DFT results

When monoclinic GaInZn2MgO6 in Pm, #6 is calculated with MACE-MPA-0+D3(BJ) (machine-learned potential), the formation energy per atom is -1.93 eV/atom. When the (0 1 0) face of orthorhombic Au5Pd6Fe in Cmmm, #65 (6.0 Å slab) is calculated with PBEsol, the magnetization M is 0.41 Bohr magnetons per atom. We ran TM on V_Ta[0] (site 1 of 2) in triclinic ordered TaW0.5Mo0.5Se4 in P1, #1 (24-atom simulation cell) and found that its mean density of states in a window of roughly ±0.4 eV centred on E_F is 0.409 states/eV per atom. When the (11-20) face of trigonal Al3BN2P2 in P3m1, #156 (4.9 Å slab) is calculated with PBEsol, the calculated band gap is 1.34 eV. When tetragonal Pt2CoSc in P4/mmm, #123 is calculated with optB88-vdW, the mean density of states in a window of roughly ±0.4 eV centred on E_F is 0.914 states/eV per atom, the spin polarization around the Fermi energy is -52.70 % and the largest on-site spin moment is 1.419 μ_B. When Y_Cd in chalcopyrite CdGeAs2 (1 out of 10) is calculated with r2SCAN, the lattice parameter a is 6.032 Å, the lattice parameter c is 11.31 Å, the mean distance between the dopant and its 4 nearest neighbours is 2.786 Å and the relative change in mean atomic volume is 1.791 %. When a neutral Al-on-Sb antisite in Al5P4Sb in I-4 (40-atom cell, from the pure elements) is calculated with PET-OMat-S+D3(BJ) (machine-learned potential), the E_form is 2.91 eV. We ran r2SCAN on the (111) surface of Fe3Sn in Pm-3m (8.6 Å film) and found that its vacuum work function is 4.50 eV. We ran HISS on orthorhombic InCu2Ca in Pmma, #51 and found that its calculated band gap is 0.00 eV. We ran TM on the (0 0 1) face of orthorhombic Ag3Au in Cmcm, #63 (7.1 Å slab) (remark: doubtful: it includes the strain energy of another functional's geometry) and found that its specific surface energy is 1.23 J/m^2. When P substituting for Se (site 4 of 4) in 6R-TaSe2 in R3m (6.25% P) is calculated with r2SCAN (remark: doubtful: the cells may differ in a second way, such as a distortion that only some of them made, so their differences needn't come from the stated change), the mean density of states in a window of roughly ±0.4 eV centred on E_F is 0.493 states/eV per atom. We ran HSE06 on the (11-20) face of rhombohedral InRh2Ba in R-3m, #166 (4.6 Å slab) (remark: doubtful: it includes the strain energy of another functional's geometry) and found that its specific surface energy is 0.96 J/m^2. We ran LDA on the (1 0 0) face of tetragonal Zn2BaSb2 in P4/nmm, #129 (12.6 Å slab) (remark: doubtful) and found that its mean density of states in a window of roughly ±0.2 eV centred on E_F is 0.383 states/eV per atom. We ran r2SCAN on Al substituting for Si (next to 4 C) in GeSi5C5Sn in P2 (1 in 10) and found that its lattice parameter a is 4.657 Å, its b is 4.659 Å, its lattice parameter c is 7.457 Å, its mean distance between the dopant and its 4 nearest neighbours is 2.026 Å and its relative change in mean atomic volume is 1.033 %. When Li substituting for Hg in Cd2HgZnTe4 in R3m (1 in 4) is calculated with HSE06, the calculated largest E_g near the Fermi energy is 1.288 eV and the calculated E_gap (HOMO-LUMO) is 0.000 eV. We ran r2SCAN on tetragonal Sn3AuPt4Ca2 in P-4m2, #115 and found that its mean density of states in a window of roughly ±0.4 eV centred on E_F is 0.410 states/eV per atom. We ran HSE06 on layered hexagonal MoMgN2 and found that its calculated largest E_g near the Fermi energy is 1.254 eV and its calculated E_gap (HOMO-LUMO) is 1.254 eV. When a neutral H interstitial in YCuSe2 in P3m1 (36-atom cell) is calculated with r2SCAN, the maximum displacement of a host atom from its unrelaxed position is 0.150 Å. We ran PBEsol on V_Bi[0] in monoclinic Bi2CoTi4 in C2/c, #15 (vs. pure elements, 28 atoms/cell) (remark: doubtful: it relaxed to a cell whose proportions differ from the given one's by over 8%) and found that its E_form is 3.12 eV. When TlGeVCl6 in P312 is calculated with PBEsol+DMFT, the largest paramagnetic-state d-shell local moment at long times is 2.025 μ_B and the largest instantaneous d-electron local moment is 2.240 μ_B. We ran N12 on the (100) surface of Ag2Zn8Ga in C2/m (20.1 Å film) (remark: doubtful: it includes the strain energy of another functional's geometry) and found that its specific surface energy is 1.10 J/m^2. We ran PBEsol on the (0 1 0) face of monoclinic PbK2SSe in P21/m, #11 (4.3 Å slab) and found that its electron affinity χ is 1.72 eV. We ran LDA on monoclinic CdZn2BeSeTe3 in Cm, #8 (remark: doubtful: it includes the strain energy of another functional's geometry) and found that its BeZn3SeTe3–BeCd3SeTe3 mixing energy (Cm endmembers as reference) is 10.46 meV/atom. When monoclinic Pb19Sn2S15Se6 in Cm, #8 (two solute atoms far from each other) is calculated with PBEsol, the E_int of the pair (< 0 for attraction) is -0.002 eV. When Bi_Ti in A15 PtTi3 (1 out of 24) is calculated with r2SCAN+SOC, the substitution energy is 1.36 eV. When Cu_Pt (site 3 of 3) in tetragonal Pt5Rh in P4/mmm, #123 (1 out of 45) is calculated with PBEsol, the mean density of states in a window of roughly ±0.4 eV centred on E_F is 1.468 states/eV per atom. We ran HISS+SOC on the (110) surface of TaCuZn2 in P4mm (7.9 Å film) (remark: doubtful: it includes the strain energy of another functional's geometry) and found that its specific surface energy is 1.91 J/m^2. We ran HSE06 on the (0 0 1) face of cubic Pd12W in Im-3, #204 (11.0 Å slab) and found that its vacuum work function is 4.94 eV. We ran r2SCAN on tetragonal AlY2CaO in P4/mmm, #123 and found that its mean atomic volume is 21.3 Å³ per atom. When V_Cl[0] in a sheet of HgTeCl (36-atom simulation cell) is calculated with PBEsol, the thickness excluding van der Waals radii is 3.396 Å, the mean outward NN displacement Δr around the defect is 0.563 Å and the maximum displacement of a host atom from its unrelaxed position is 0.634 Å. When Co_Cu in cubic CuRh2Zr in Fm-3m, #225 (1 out of 8) is calculated with r2SCAN (remark: doubtful: the run may have ended in a false, metastable or unconverged electronic or spin state), the mean density of states in a window of roughly ±0.4 eV centred on E_F is 0.649 states/eV per atom, the spin polarization around the Fermi energy is -12.94 %, the net spin magnetic moment per cell is 3.865 μ_B and the largest on-site spin moment is 2.371 μ_B. We ran HSE06 on Pt_Ru in filled skutterudite Ru4LaAs12 (1 out of 8) and found that its mean density of states in a window of roughly ±0.4 eV centred on E_F is 0.072 states/eV per atom.